According to DFT (PBEsol), wurtzite-type Al0.67Sc0.33N doped with magnesium on 2.08% of the cation sites and oxygen on 2.08% of the anion sites (zero stress, single Al31Sc16MgN47O SQS, monodomain state) (remark: not checked against measurements) has an elastic constant C11 of 292 GPa, an elastic constant C12 of 148 GPa, an elastic constant C13 of 133 GPa, an elastic constant C33 of 175 GPa and an elastic constant C44 of 97 GPa.
According to HSE06 hybrid DFT, wurtzite Al0.75Sc0.25N with Zr on 6.25% of the cation sites and compensating vacancies on 2.08% of the cation sites (stress-free, one quasi-random Al32Sc12Zr3N48 cell, single domain) (remark: not checked against measurements) has an elastic constant C11 of 306 GPa, an elastic constant C12 of 152 GPa, an elastic constant C13 of 127 GPa, an elastic constant C33 of 215 GPa and an elastic constant C44 of 108 GPa.
According to r2SCAN meta-GGA, HfO2 in space group Pca2₁ (No. 29) ((101) film, +3% biaxial strain, single domain, axis 1 = long axis, axis 3 ∥ P (fluorite reference)) (remark: not checked against measurements) has an elastic constant C11 of 115 GPa, an elastic constant C22 of 341 GPa, an elastic constant C33 of 349 GPa, an elastic constant C23 of 68 GPa, an elastic constant C13 of -8 GPa and an elastic constant C12 of -12 GPa.
At the r2SCAN+rVV10 level, wurtzite-structure GaN containing 25 at.% strontium and 25 at.% hafnium relative to total cations (zero stress, single Ga24Sr12Hf12N48 SQS, monodomain state) (remark: not checked against measurements) shows an elastic constant C11 of 173 GPa, an elastic constant C12 of 121 GPa, an elastic constant C13 of 80 GPa, an elastic constant C33 of 138 GPa and an elastic constant C44 of 55 GPa.
According to DFT-LDA, the polar Pca2₁ phase of ZrO2 with 3.12 cat.% Zn and compensating vacancies on 1.56% of O sites (single-domain (001) epitaxial film at -2% in-plane biaxial strain, single Zr31ZnO63 SQS, 1 ∥ long axis, 3 ∥ polarization defined relative to the fluorite phase) (remark: not checked against measurements) has an elastic constant C11 of 429 GPa, an elastic constant C22 of 376 GPa, an elastic constant C33 of 402 GPa, an elastic constant C23 of 150 GPa, an elastic constant C13 of 146 GPa and an elastic constant C12 of 201 GPa.
At the r2SCAN+rVV10 level, the polar Pca2₁ phase of ZrO2 with 12.5 cat.% Cr and compensating vacancies on 3.12% of O sites (fully relaxed (zero stress), one Zr28Cr4O62 SQS realization, single ferroelectric domain, Voigt axes 1 ∥ long lattice vector and 3 ∥ P counted from fluorite) (remark: not checked against measurements) shows an elastic constant C11 of 342 GPa, an elastic constant C22 of 366 GPa, an elastic constant C33 of 372 GPa, an elastic constant C23 of 133 GPa, an elastic constant C13 of 113 GPa and an elastic constant C12 of 143 GPa.
According to r2SCAN meta-GGA, the polar Pca2₁ phase of ZrO2 with 3.12 cat.% Ca and compensating vacancies on 1.56% of O sites (single-domain (111) epitaxial film at +1% in-plane biaxial strain, single Zr31CaO63 SQS, 1 ∥ long axis, 3 ∥ polarization defined relative to the fluorite phase) (remark: not checked against measurements) has an elastic constant C11 of 305 GPa, an elastic constant C22 of 365 GPa, an elastic constant C33 of 368 GPa, an elastic constant C23 of 119 GPa, an elastic constant C13 of 90 GPa and an elastic constant C12 of 116 GPa.
According to r2SCAN+rVV10, Sn-doped polar orthorhombic (Pca2_1) ZrO2 with Sn on 6.25% of the cation sites and uncompensated vacancies on 3.12% of the O sites (fully relaxed (zero stress), one Zr30Sn2O62 SQS realization, single ferroelectric domain, Voigt axes 1 ∥ long lattice vector and 3 ∥ P counted from fluorite) (remark: not checked against measurements) has an elastic constant C11 of 332 GPa, an elastic constant C22 of 339 GPa, an elastic constant C33 of 344 GPa, an elastic constant C23 of 114 GPa, an elastic constant C13 of 94 GPa and an elastic constant C12 of 118 GPa.